First-principles data

[LDA] Nd-doped polar orthorhombic HfO2 (Pca2₁) with Nd on 6.25% of cation sites and charge-compensating vacancies on 1.56% of O sites, clamped to the polar phase's (001) plane at -2% biaxial strain, in its own lowest orientation, one quasi-random Hf30Nd2O63 cell (remark: not checked against measurements): shortest edge of the pseudocubic cell = 4.900 Å, middle edge of the pseudocubic cell = 5.102 Å, longest edge of the pseudocubic cell = 5.227 Å
[r2SCAN+rVV10] La-doped polar orthorhombic ZrO2 (Pca2₁) with La on 6.25% of cation sites and charge-compensating vacancies on 1.56% of O sites, clamped to the polar phase's (001) plane at 0% biaxial strain, in its own lowest orientation, one quasi-random Zr30La2O63 cell (remark: not checked against measurements): shortest edge of the pseudocubic cell = 5.087 Å, middle edge of the pseudocubic cell = 5.129 Å, longest edge of the pseudocubic cell = 5.300 Å
[LDA] HfO2 with the monoclinic P21/c structure and dual cation substitution by La (6.25%) and P (6.25%), stress-free, one quasi-random Hf28La2P2O64 cell (remark: not checked against measurements): shortest edge of the pseudocubic cell = 5.113 Å, middle edge of the pseudocubic cell = 5.130 Å, longest edge of the pseudocubic cell = 5.304 Å
[LDA] antipolar orthorhombic ZrO2 (space group Pbca) in which lanthanum and scandium substitute for 3.12% and 3.12% of the cations, respectively, and 1.56% of the oxygen sites are left empty to compensate, stress-free, one quasi-random Zr30LaScO63 cell (remark: not checked against measurements): shortest edge of the pseudocubic cell = 4.993 Å, middle edge of the pseudocubic cell = 5.054 Å, longest edge of the pseudocubic cell = 5.217 Å
[PBEsol] Sr,Mo co-doped antipolar orthorhombic Pbca ZrO2 with 3.12% Sr and 3.12% Mo on the cation sites, stress-free, one quasi-random Zr30SrMoO64 cell (remark: not checked against measurements): shortest edge of the pseudocubic cell = 5.033 Å, middle edge of the pseudocubic cell = 5.085 Å, longest edge of the pseudocubic cell = 5.254 Å
[LDA] antipolar orthorhombic (Pbca) ZrO2 with Al on 6.25% of the cation sites and Cl on 3.12% of the anion sites, stress-free, one quasi-random Zr30Al2O62Cl2 cell (remark: not checked against measurements): shortest edge of the pseudocubic cell = 4.977 Å, middle edge of the pseudocubic cell = 5.038 Å, longest edge of the pseudocubic cell = 5.235 Å
[LDA] Hf0.5Zr0.5O2 with the monoclinic P21/c structure and dual cation substitution by Ca (3.12%) and Ta (6.25%), stress-free, one quasi-random Zr15Hf14Ta2CaO64 cell (remark: not checked against measurements): shortest edge of the pseudocubic cell = 5.064 Å, middle edge of the pseudocubic cell = 5.161 Å, longest edge of the pseudocubic cell = 5.224 Å
[HSE06] tetragonal (P42/nmc) HfO2 with Ca on 6.25% of the cation sites and Ta on 12.5% of the cation sites, stress-free, one quasi-random Hf26Ta4Ca2O64 cell (remark: not checked against measurements; the tetragonal cell is distorted, and is tetragonal only on average): shortest edge of the pseudocubic cell = 5.069 Å, middle edge of the pseudocubic cell = 5.088 Å, longest edge of the pseudocubic cell = 5.317 Å
[LDA] (Mg,Nb)-codoped HfO2 in the non-polar Pbcn phase, with Mg on 3.12% and Nb on 6.25% of cation sites, stress-free, one quasi-random Hf29Nb2MgO64 cell (remark: not checked against measurements): shortest edge of the pseudocubic cell = 4.868 Å, middle edge of the pseudocubic cell = 5.134 Å, longest edge of the pseudocubic cell = 5.636 Å
[r2SCAN+rVV10] Ba:Hf0.5Zr0.5O2 in the antipolar Pbca phase, 3.12 cation% Ba, with compensating V_O on 1.56% of O sites, clamped to the polar phase's (001) plane at +3% biaxial strain, in its own lowest orientation, one quasi-random Zr16Hf15BaO63 cell (remark: not checked against measurements): shortest edge of the pseudocubic cell = 4.908 Å, middle edge of the pseudocubic cell = 5.194 Å, longest edge of the pseudocubic cell = 5.430 Å
[PBEsol] antipolar orthorhombic (Pbca) HfO2 with Y on 6.25% of the cation sites and compensating vacancies on 1.56% of the O sites, clamped to the polar phase's (001) plane at -2% biaxial strain, in its own lowest orientation, one quasi-random Hf30Y2O63 cell (remark: not checked against measurements): shortest edge of the pseudocubic cell = 4.932 Å, middle edge of the pseudocubic cell = 5.136 Å, longest edge of the pseudocubic cell = 5.247 Å
[r2SCAN+rVV10] antipolar orthorhombic (Pbca) Hf0.75Zr0.25O2 with Ba on 6.25% of the cation sites and compensating vacancies on 3.12% of the O sites, stress-free, one quasi-random Hf23Zr7Ba2O62 cell (remark: not checked against measurements): shortest edge of the pseudocubic cell = 4.997 Å, middle edge of the pseudocubic cell = 5.118 Å, longest edge of the pseudocubic cell = 5.277 Å
[PBEsol] La,V co-doped antipolar orthorhombic Pbca HfO2 with 3.12% La and 3.12% V on the cation sites, stress-free, one quasi-random Hf30LaVO64 cell (remark: not checked against measurements): shortest edge of the pseudocubic cell = 5.002 Å, middle edge of the pseudocubic cell = 5.058 Å, longest edge of the pseudocubic cell = 5.223 Å
[r2SCAN] tetragonal P42/nmc ZrO2 co-doped with Y on 3.12% of cation sites and Cl on 1.56% of anion sites, stress-free, one quasi-random Zr31YO63Cl cell (remark: not checked against measurements): shortest edge of the pseudocubic cell = 5.133 Å, middle edge of the pseudocubic cell = 5.143 Å, longest edge of the pseudocubic cell = 5.291 Å
[r2SCAN] polar orthorhombic (Pca21) HfO2 with Al on 12.5% of the cation sites and compensating vacancies on 3.12% of the O sites, clamped to the polar phase's (001) plane at 0% biaxial strain, in its own lowest orientation, one quasi-random Hf28Al4O62 cell (remark: not checked against measurements): shortest edge of the pseudocubic cell = 4.982 Å, middle edge of the pseudocubic cell = 5.047 Å, longest edge of the pseudocubic cell = 5.278 Å
[PBEsol] (Sr, Nb)-codoped t-ZrO2 (P42/nmc) with dopants on 3.12% and 6.25% of cation sites, respectively, stress-free, one quasi-random Zr29Nb2SrO64 cell (remark: not checked against measurements): shortest edge of the pseudocubic cell = 5.085 Å, middle edge of the pseudocubic cell = 5.085 Å, longest edge of the pseudocubic cell = 5.183 Å
[PBEsol] strontium-doped antipolar orthorhombic Pbca HfO2 with 6.25% of cation sites taken by Sr, 3.12% of O sites vacant for charge compensation and dopants filling consecutive adjacent cation planes normal to the polar-phase c axis, stress-free, Hf30Sr2O62 cell (remark: not checked against measurements): shortest edge of the pseudocubic cell = 5.014 Å, middle edge of the pseudocubic cell = 5.097 Å, longest edge of the pseudocubic cell = 5.233 Å
[r2SCAN] Hf0.25Zr0.75O2 in the tetragonal P42/nmc structure with Ca replacing 6.25% of the cations, charge-balanced by vacancies on 3.12% of the O sites, stress-free, one quasi-random Zr23Hf7Ca2O62 cell (remark: not checked against measurements; the tetragonal cell is distorted, and is tetragonal only on average): shortest edge of the pseudocubic cell = 5.122 Å, middle edge of the pseudocubic cell = 5.125 Å, longest edge of the pseudocubic cell = 5.177 Å